compound, symmetry, system, lab value, functional, remark, result
GeC, -, "2D sheet, uniaxial Δa/a0 = +1.6% at fixed transverse dimensions, with a the shortest lattice vector", -, revPBE+D3(BJ), -, ionization energy 4.74 eV
FeCoCuPb, F-43m, -, -, GGA-PBE, -, volume 14.8 Å³ per atom
B1 LiF, -, at 10 GPa, "LiF (NaCl type, Fm-3m) at ambient pressure: a = 4.028 Å; LiF (cubic, Fm-3m) at ambient pressure: density = 2.64 g/cm³ (298 K)", r²SCAN, -, lattice constant a 3.848 Å; density 3.025 g/cm³; mean distance to the nearest neighbour 1.924 Å; shortest distance from Li to its first shell of neighbours 1.924 Å; longest distance from Li to its first shell of neighbours 1.924 Å; change in volume -9.569 %
1T-PtSe2, P-3m1, -, -, LDA (VWN), doubtful, density of states within about 0.2 eV of the Fermi level 0.247 states/eV per atom; mean Fermi velocity 4.009 10⁵ m/s
Mg6N2PSb, P4/mmm, -, -, GGA-PBEsol, -, lattice constant a 4.246 Å; lattice constant c 8.498 Å; density 3.540 g/cm³; mean distance to the nearest neighbour 2.282 Å; shortest distance from Sb to its first shell of neighbours 3.002 Å; longest distance from Sb to its first shell of neighbours 3.071 Å
Bi2S3, -, "2D sheet, in-plane strain: -2%, biaxial", -, PBEsol+D3(BJ), -, electron affinity 4.22 eV
Zn2PBr, -, "2D sheet, uniaxial Δa/a0 = +0.75%, with a the shortest lattice vector", -, PBEsol+D3, doubtful, ionization energy 4.36 eV
Zn5STe4, R3m, -, -, SevenNet-l3i5 (machine-learned potential), without LO-TO splitting, highest zone-center phonon 279 cm⁻¹
HfTaMoC3, P-3m1, -, -, GGA-PBEsol, -, density of states within about 0.4 eV of the Fermi level 0.348 states/eV per atom
GaAl7N8, P3m1, -2.25% equibiaxial strain in (0001), -, GGA-PBE, -, "hole mass (harmonic mean over directions) 0.740 m_e; energy relative to the unstrained cell 16.12 meV/atom; mean in-plane stress, positive in tension -10.92 GPa"
NbW2Mo3C6, P3m1, -, -, GGA-PBE, -, volume 10.6 Å³ per atom
SnGeSSe, Pm, -1.5% equibiaxial strain in (001), -, HSE06@PBE, -, calculated band gap 0.77 eV
BAlAsSb, Pmm2, -, -, DFT-LDA, doubtful, density of states within about 0.2 eV of the Fermi level 0.048 states/eV per atom
ZnSnO3, R3c, "under uniaxial strain of +1.5% in the [0001] direction, other dimensions fixed", -, GGA-PBE, -, mean distance to the nearest neighbour 2.040 Å; shortest distance from Zn to its first shell of neighbours 2.030 Å; longest distance from Zn to its first shell of neighbours 2.030 Å
Al3PAsSb, Cm, -, -, PET-OMat-S (machine-learned potential), -, bulk modulus 64 GPa
SrHfO3, Pm-3m, same cell size and shape as SrRuO3, -, PET-OMat-S (machine-learned potential), -, bulk modulus 273 GPa
Heusler Co2MnSi, -, -, -, MACE-MPA-0 (machine-learned potential), without LO-TO splitting, highest zone-center phonon 315 cm⁻¹
Nb5SiC6, P31m, -, -, revTPSS, -, calculated band gap 0.00 eV
MnV, Pm-3m, -, -, DFT-LDA, -, elastic constant C44 95.50 GPa; Poisson's ratio (Hill average) 0.303; longitudinal speed of sound in a polycrystal 7.643 km/s; transverse speed of sound in a polycrystal 4.065 km/s; elastic Debye temperature 605.0 K
WNb2VO8, Pmmm, -, -, GGA-PBE, -, formation energy -2.33 eV per atom
MnCoNi2, Pmm2, -, -, MEAM (force field), -, shear modulus (Hill average) 72.88 GPa; Young's modulus (Hill average) 192.8 GPa
WRe3O12, Pmm2, -, -, r²SCAN+rVV10, doubtful, density of states within about 0.4 eV of the Fermi level 0.305 states/eV per atom
K3As, Fm-3m, +2% equibiaxial strain in (110), -, HSE06@PBE, -, calculated smallest direct gap 1.184 eV
MgSiPAs, R3m, -, -, PET-MAD-S 1.6 (machine-learned potential), -, shear modulus (Hill average) 22.89 GPa; Young's modulus (Hill average) 60.54 GPa; elastic constant C11 82.98 GPa; elastic constant C12 43.23 GPa; elastic constant C13 34.08 GPa; elastic constant C33 127.4 GPa
Th2N2BrCl, P2_1/m, "under biaxial strain of +3% in the (001) plane, other dimensions fixed", -, r²SCAN, -, mean distance to the nearest neighbour 2.662 Å; shortest distance from Br to its first shell of neighbours 3.366 Å; longest distance from Br to its first shell of neighbours 4.218 Å
AuAgIn3, C2, -, -, MACE-MPA-0 (machine-learned potential), -, shear modulus (Hill average) 7.49 GPa; Young's modulus (Hill average) 21.20 GPa
MgSnSeTe, Ima2, -, -, GGA-PBE, -, volume 28.4 Å³ per atom
Mg7Hf, Fm-3m, -, -, GGA-PBE, -, formation energy 0.09 eV per atom
ScMn2Pt5B2, P4/mbm, -, -, GGA-PBE, -, largest spin moment on one atom 4.000 μB
Mn2Fe3Pt3, Pmm2, -, -, GGA-PBEsol, doubtful, density of states within about 0.2 eV of the Fermi level 1.031 states/eV per atom; spin polarisation near the Fermi level 19.16 %; largest spin moment on one atom 2.665 μB
Zr3TiN4, P4/mmm, +1.5% biaxial strain in the (001) plane, -, GGA-PBE, -, volume 11.9 Å³ per atom
VFeN2, P-4m2, -3% [100] uniaxial strain, -, GGA-PBEsol, -, "density of states within about 0.2 eV of the Fermi level 0.799 states/eV per atom; mean Fermi velocity 2.245 10⁵ m/s; spin polarisation near the Fermi level -2.62 %; largest spin moment on one atom 0.231 μB; energy relative to the unstrained cell 4.940 meV/atom; uniaxial stress, positive in tension -5.038 GPa"